First-principles data

sapphire (aluminum(III) oxide), F_O–Ga_Al complex, most stable configuration of each charge state | r2SCAN (remark: not checked against measurements) | lowest principal value of the elastic dipole (positive if it expands the crystal) (charge +1, Fermi level at the valence band top) 2.4 eV | middle principal value of the elastic dipole (positive if it expands the crystal) (charge +1, Fermi level at the valence band top) 6.3 eV | highest principal value of the elastic dipole (positive if it expands the crystal) (charge +1, Fermi level at the valence band top) 11.9 eV